DFT results

Formula, Space group, System, Functional, Remark, Result
Nb2W2S7Te, P3m1, "Sb-for-W substitution (Sb_W) (site 2 of 2), 1 out of 6", rev-vdW-DF2, -, electronic density of states near the Fermi level (within about 0.4 eV) 0.496 states/eV per atom
ZrNiGa, P-62m, "(10-10) surface, 17.7 Å film", DFT (PBEsol), -, γ_surf 2.35 J m-2
hexagonal Ti3Sn, -, "As-for-Sn substitution (As_Sn), 1 out of 6", HSE06 hybrid DFT, -, electronic density of states near the Fermi level (within about 0.4 eV) 0.770 states/eV per atom
Zr6NO, P-31c, "B-for-O substitution (B_O), 1 out of 4", r2SCAN+D3(BJ)-ATM, -, substitution energy E_sub 5.62 eV
CaMgP2Se6, R3, "two-dimensional structure, thickness of 3 layers", r2SCAN+D3(BJ), -, cleaving energy 0.28 J m-2
MnPt3O8, -, "neutral O vacancy (next to 3 Pt) in a sheet, 36-atom cell", r2SCAN meta-GGA, not the ground state, electron affinity (EA) 6.04 eV
Cu6Zn5Ge, P2/m, "(001) surface, 19.1 Å film", PET-OMat-S (machine-learned potential), -, γ_surf 0.98 J m-2
V4O3F5, Imm2, "Ti-for-vanadium substitution (Ti_V) (next to 3 F and 3 O), 1 out of 12", r2SCAN meta-GGA, -, computed energy of the lowest unoccupied state relative to the highest occupied state 0.000 eV
TlCdSbBr6(11-20), P312, 7.1 Å thick layer, HSE06 hybrid DFT, -, E_vac − E_VBM 7.44 eV
TiCo2Al2, I4/mmm, "Hf substituting for Ti, 1 in 5", PBEsol+DMFT, -, largest long-lived d-shell local moment in the paramagnetic state 0.587 μ_B; largest instantaneous d-shell magnetic moment 1.655 μ_B
D019 Ti3In, -, "Ta-for-Ti substitution (Ta_Ti), 1 out of 18", r2SCAN meta-GGA, -, electronic density of states near the Fermi level (within about 0.4 eV) 1.056 states/eV per atom
Ba2CuO3, C2/m, -, DFT-LDA, -, electronic density of states near the Fermi level (within about 0.4 eV) 0.138 states/eV per atom
Na2LiPSe4(100), I-4, 14.2 Å thick layer, AM05, -, electron affinity (EA) 3.54 eV
Hf4O, Pm-3m, "neutral O vacancy (V_O), 40-atom simulation cell", vdW-DF3-opt1, -, electronic density of states near the Fermi level (within about 0.4 eV) 0.844 states/eV per atom
In7GaSe8, R3m, "two-dimensional structure, thickness of 2 layers", rVV10, -, cleaving energy 0.35 J m-2
HfMnIr2(110), Fm-3m, 4.4 Å thick layer, DFT (PBEsol), -, magnetic moment 0.98 μB per atom
TiTa2Ge3Si3, C2, "(001) surface, 20.0 Å film", DFT-LDA, -, computed Eg 0.00 eV
Sb2Se2Te, R3m, "Re-for-Sb substitution (Re_Sb) (next to 6 Se), 25% Re substitution", rVV10, doubtful, net spin magnetic moment per cell 0.123 μ_B; highest spin moment of any atom 0.092 μ_B
MgHfCuZn, F-43m, -, DFT (PBEsol), -, electronic density of states near the Fermi level (within about 0.4 eV) 0.356 states/eV per atom
KAl2NbO6, C2/c, "neutral O vacancy (V_O) (site 2 of 3), 40-atom supercell, elemental reference states", r2SCAN meta-GGA, -, E_form 6.75 eV
ScAu2Zn(110), Fm-3m, 4.6 Å thick layer, optPBE-vdW, doubtful: it includes the strain energy of another functional's geometry, γ_surf 1.01 J m-2
TaNbC2(11-20), R3m, 7.7 Å thick layer, r2SCAN+SOC, -, vacuum work function 3.96 eV
A-site-ordered perovskite YMn3Al4O12, -, -, SevenNet-0 (machine-learned potential), not the ground state, B0 182 GPa
ZrPtNi4, F-43m, -, vdW-DF3-opt1, -, electronic density of states near the Fermi level (within about 0.4 eV) 1.126 states/eV per atom
Ta2TiNb3W8Cr2, Pm, -, HSE06 hybrid DFT, -, computed Eg 0.00 eV
MgNi2Ga(110), P4/mmm, 4.1 Å thick layer, DFT (PBEsol), -, vacuum work function 4.28 eV
Ca2ZnO3(100), Cmc2_1, 11.2 Å thick layer, r2SCAN+D3(BJ), -, electron affinity (EA) 1.02 eV
U2Ni2Sn(100), P4/mbm, 6.7 Å thick layer, r2SCAN meta-GGA, doubtful: this method may have relaxed the cell to another structure than the given one, magnetic moment 1.00 μB per atom
BaAu3Si, C2/m, "neutral Au vacancy (8-fold site), 30-atom cell, from the pure elements", DFT (PBEsol), -, E_form 0.60 eV
HfZrNb2Si2(100), I4mm, 3.8 Å thick layer, r2SCAN+SOC, doubtful: it includes the strain energy of another functional's geometry, γ_surf 2.44 J m-2
body-centered cubic V(001), -, 5.9 Å thick layer, DFT (PBEsol), -, magnetic moment 0.36 μB per atom
Fe5Al, P4/mmm, "In-for-Al substitution (In_Al), 1 out of 4", DFT (PBEsol), -, a-axis length 2.838 Å; lattice constant c 8.494 Å; avg. dopant–NN distance (14 neighbors) 2.704 Å; lattice volume change on a per-atom basis 2.968 %